Simulation summary

## grain boundary diffusion of N along the Σ5 (210)[001] symmetric tilt grain boundary in fcc Cu
RPBE results
remark: the same calculation in r2SCAN missed its lab check
segregation energy from its most stable site in bulk Cu (negative if bound): -0.62 eV